- BiCuBa (I41md, #109): PBEsol density of electronic states g(E) within roughly 0.2 eV on either side of the Fermi level 0.124 states/eV per atom
- Nb2MnIn (P4/mmm): LDA density of electronic states g(E) within roughly 0.4 eV on either side of the Fermi level 0.775 states/eV per atom
- Sn2CdPbSeS3 (Cm, #8): PBEsol V/N 24.0 Å3/atom
- FeLa2LiO6 (R-3, #148), zinc on the iron site, 1 out of 4: r2SCAN (remark: not the ground state) cell parameter a 5.502 Å, c lattice constant 13.00 Å, mean dopant-site bond length (CN = 6) 1.954 Å, ΔV/V (per-atom volumes) 1.304 %